Calculated properties

- AlSb (aluminum antimonide), point defect P_Al: DD-RSH-CAM d_min(P–Sb), q = -1 2.58 Å, distance of the P atom from the lattice site, charge -1 1.37 Å, d_min(P–Al), q = -2 2.51 Å, distance of the P atom from the lattice site, charge -2 1.18 Å
- GaN (gallium nitride), point defect Zn_i, charge +2, no free-carrier scattering, 1e20 defects/cm³, averaged over directions: PBEsol (partly with r²SCAN force constants) + T-matrix and Boltzmann transport (remark: the same calculation in r2SCAN missed its lab check on dopants that give free carriers; the defect's scattering is probably a little low) lattice contribution to the thermal conductivity at 200 K 139 W m⁻¹ K⁻¹, lattice contribution to the thermal conductivity at 400 K 73.7 W m⁻¹ K⁻¹, lattice contribution to the thermal conductivity at 600 K 53.2 W m⁻¹ K⁻¹
- free-standing (011) slab of polar orthorhombic (Pca21) ZrO2 with 8 cation layers, polar axis c, with 1 × (O replaced by NH) on each face per 38 Å² cell, faces named by its polarization as cut: r²SCAN+rVV10 (remark: not checked against measurements; the film left that phase as it relaxed, and what it became depends on the search) cation layer 7–8 spacing change vs. bulk (layer 1 at the positive polar face) -34.6 %
- gas-phase dissociative electron attachment e⁻ + InMePh → InPh + CH3⁻: r²SCAN-D4//ωB97X-D3(BJ) (remark: not checked against measurements) minimum energy thermochemically required for the reaction at 0 K 1.18 eV
- quartz (silica) in P3221, no. 154, point defect B_i: r²SCAN with HSE06 band edges (remark: a lower state may be missing; the host's gap may be too narrow) E(+1/−1) - E_VBM 4.82 eV, E_CBM - E(+1/−1) 2.98 eV, E(−1/−2) - E_VBM 7.37 eV, E_CBM - E(−1/−2) 0.42 eV
- the reaction NH2* → NH* + H* on Ru(10-11): rev-vdW-DF2 (remark: this method missed its lab check) intrinsic activation energy of the surface step, from the adsorbed reactant 0.71 eV
- gas-phase reaction Sn(NMe2)2 → Sn(NMe2) + NMe2: PBE0-D3(BJ) Sn-N bond distance to the departing ligand in the reactant complex 2.044 Å, total WMBO to the leaving ligand 0.98, k_rel (relaxed force constant) of the bond undergoing dissociation 270 N/m, QTAIM charge of the leaving ligand in the reactant -0.54 e, electronic dissociation energy with fragments kept at their geometries in the reactant 253 kJ mol⁻¹
- Cu (copper) in Fm-3m, no. 225, Al-Ti complex formed by replacing two Cu atoms with one Al and one Ti, 108-site supercell, 2.72 Å apart, on lattice sites 2.53 Å apart, sharing 4 host neighbours: r²SCAN shortest titanium-copper distance 2.52 Å, off-centre shift of titanium relative to its lattice site 0.09 Å
- asymmetric 43.2° grain boundary (5 -8 4)/(-10 -2 1) (Σ35) in CsCl-type NiAl: PBEsol + Landauer transport (remark: the same calculation in r2SCAN missed its lab check on pure metals' clean boundaries; may depend on the cell's size; a form of nearly equal energy has another resistance; may not be converged) AR 0.658 fΩ m², mean probability of electron backscattering into the (5 -8 4) grain for incidence from that grain 42.2 %, mean probability of electron backscattering into the (-10 -2 1) grain for incidence from that grain 38.4 %, Landauer G/A 0.6122 ×10¹⁵ S/m²
- substitutional Er atom occupying the Li site at the (11-20) wall between 180° domains in R3c LiNbO3, the Y wall, charge +2, defect at (0.25, 0.25, 0.25) of the non-polar parent's rhombohedral cell, one defect per 82 Å² of wall: HSE06 on r²SCAN+rVV10 geometries (remark: not checked against measurements; uncorrected for its images' field, which can attract the wall) barrier to the wall stepping through the defect in the more favorable direction 0.102 eV, energy barrier for the DW to step through the point defect, hard direction of motion 0.104 eV, ΔE_barrier for the DW to pass the defect, overall, easier direction 0.251 eV, overall DW propagation barrier across the defect site (harder direction) 0.252 eV
- anatase titanium dioxide in I41/amd, no. 141, point defect Al_Ti, charge +1, spin 1, about Cs symmetry, nucleus: Ti with 6 O at 1.85 to 2.28 Å, 2.06 Å from the atom with the most spin: DD-PBE0 on HSE06 geometries (remark: a lower, rearranged state exists) isotropic hyperfine parameter a for ⁴⁷Ti 2.71 MHz, ⁴⁷Ti anisotropic hyperfine coupling b (A∥ = a + 2b) -0.09 MHz, ⁴⁷Ti quadrupolar coupling constant 36.1 MHz, Voronoi spin population of the atom -0.038 electrons
- RuSi (ruthenium monosilicide) in Pm-3m, no. 221: r²SCAN clamped-ion bulk modulus under uniform strain 280 GPa
- aqueous conversion of [Al(C6H4O2)2(H2O)2]⁻ (octahedral, singlet, ligand bound by 4 phenolic O) to [Al(C6H4O2)(C6H5O2)(OH)]⁻ (tetrahedral, singlet, ligand bound by 3 phenolic O, protonated at phenolic O), balanced by liquid water; ligand, in any protonation state: catecholate: LC-ωPBE-D3(BJ)/SMD//B3LYP-D4 with no outer waters (remark: not checked against measurements) Gibbs energy change under standard-state conditions at 25 °C 6.1 kJ mol⁻¹
- the aqueous cleavage of the Si-O bond of Si(OH)3-OSiH3 (a cluster model of SiO2) by water, 6 further explicit waters, in pure water, associative path: PBE0-D3(BJ)/SMD//B3LYP-D4 (remark: this method missed its lab check; in ωB97M-V/SMD it lies below a neighboring minimum, so is no barrier from that side) ΔG_TS1 referenced to the separate reactants (Si–O bond making and H transfer, T = 25 °C) 59.2 kJ mol⁻¹, Gibbs free energy of the second transition state (H transfer) relative to the separated reactants at 25 °C 69.9 kJ mol⁻¹, Gibbs free energy of TS3 (Si-O bond cleavage) relative to the separated reactants at 25 °C 72.0 kJ mol⁻¹
- CoCp(CO)2 adsorbed on bare Ni(111), coverage 1.20 per nm², intact: vdW-DF2 (remark: the same calculation in r2SCAN+rVV10 missed its lab check) E_slab+ads − E_slab − E_ads,free -1.25 eV
- SiCl2N(CH3)2 dissociation into N(CH3)2 and SiCl2 on the Si-terminated (011) surface of MnP-type RhSi (lattice axes b < a < c): harmonic transition-state theory on rev-vdW-DF2 (remark: this method missed its lab check on barriers) log10 of the rate constant of the forward reaction in s⁻¹ at 200 °C 9.1, log10 of the rate constant of the forward reaction in s⁻¹ at 300 °C 9.8, log10 of the rate constant of the forward reaction in s⁻¹ at 400 °C 10.3, log10 of the reverse rate constant in s⁻¹ at 300 °C, per site at unit coverages 9.6
- aqueous substitution reaction between H3PO4 and Ti(OH)3(OSi(OH)3) yielding Ti(OH)3(OP(O)(OH)2) and Si(OH)4, undissociated molecules at 1 mol/L in pure water, no explicit solvent: ωB97M-V/SMD//B3LYP-D4 (remark: checked against only a few measurements) G(products) − G(reactants) at 25 °C -8.2 kJ mol⁻¹, reaction electronic energy -7.0 kJ mol⁻¹
- baddeleyite-type TiO2 with 5 Zr for Ti in 8 formula units, one quasi-random cell, stress-free: LDA (remark: not checked against measurements; these methods wrongly put other TiO2 phases below rutile; the baddeleyite-type cell's phonons weren't tested) energy relative to rutile -165.4 meV per formula unit
- beta-Ga2O3 (C2/m) containing 1.6×10²¹ germanium atoms per cubic centimeter in place of 4.17% of its gallium atoms, periodic array of neutral dopants, site beside 4 O, at the undoped r2SCAN lattice, site symmetry m, no spin-orbit coupling: LAK on r²SCAN geometries (remark: the same calculation in HSE06 missed its lab check; another form is close in energy, and other methods may prefer it) computed change in the gap between the host-like VBM and CBM on doping -0.112 eV
- non-crystalline In–Ga–Zn oxide with [In]:[Ga]:[Zn] = 4:2:3, O atom (neighbours Zn at 1.94 Å (which has 4 O), In at 2.09 Å (6 O), In at 2.15 Å (6 O), Zn at 2.17 Å (5 O)), defect-free, quenched sample 2, 1 eV broadening, energy scale calibrated to ZnO's measured peak: LAK with a full core hole on r²SCAN geometries (remark: such values missed their lab check; a learned potential made the glass) leading-edge position of the O K-edge XAS at σ_abs = 0.25 Mb 531.66 eV, O K-edge absorption centroid position in the 528–548 eV window 538.41 eV, X-ray absorption peak energy Ep (O K edge, 1st of 3 peaks) 533.8 eV, O K-edge XAS peak position (peak 2 of 3) 538.3 eV, photon energy at the 3rd of 3 O K-edge absorption maxima 540.3 eV
- gas-phase reaction Sb(OiPr)3 → Sb(OiPr)2 + OiPr: PBE0-D3(BJ) (remark: not checked against measurements) bond strength as the dissociation enthalpy at T = 298 K 309.0 kJ mol⁻¹, ΔS_rxn at 298 K and 1 bar 195 J/(mol K)
- loss of one H atom from adsorbed N2H4 to the W(110) surface, leaving NH2NH* and H*: rev-vdW-DF2 (remark: this method missed its lab check) intrinsic activation energy of the surface step, from the adsorbed reactant 0.58 eV, transition-state energy referenced to the vapour-phase reactant -1.26 eV
- WO3(001) (monoclinic, clean surface), ordered monolayer of the sulfonic acid C12H26O3S (R-SO3H → RSO3* + H*, R = dodecyl, H* on a surface anion), 3.69 molecules per nm², 2 per cell: rev-vdW-DF2 (remark: this kind of calculation missed its lab check; such tilts were far too large; protons moved, so the layer isn't quite the equation's product) average tail tilt angle from the surface normal 48 degrees
- tantalum-doped SnO2 (P42/mnm) with [Ta_Sn] = 8.6×10²⁰ cm⁻³ (3.12% of that sublattice), periodic array of neutral dopants, at the undoped r2SCAN lattice, no spin-orbit coupling: r²SCAN (remark: not checked against measurements) v_doped/v_undoped (band velocity at the Fermi surface, supercell folding corrected) 0.97, spectral weight of the unfolded band at the Fermi surface 97 %, site-projected band weight on Ta (Fermi surface) 0.5 %, projected weight of the undoped band on the atom to be replaced, at the Fermi surface 1.7 %